Compound & Symmetry & Theory & G_VRH [GPa] & Young's modulus E in the Hill approximation [GPa] & max. Γ phonon freq. (computed cell) [cm^-1] & Poisson's ratio (Voigt–Reuss–Hill average) & Aggregate compressional wave velocity VP [km s⁻¹] & Polycrystalline transverse sound velocity [km s⁻¹] \\
\hline
ordered Hg0.75Zn0.25S0.5Te0.5 & Cm, no. 8 & DFT (PBEsol) & 16.65 & 45.09 & 267.0 & 0.354 & 3.167 & 1.506 \\